First-principles data

At the rev-vdW-DF2 level, lead(II) oxalate in P-1, no. 2 (under biaxial strain of -1% in the (001) plane) shows a calculated minimum vertical band gap of 2.704 eV.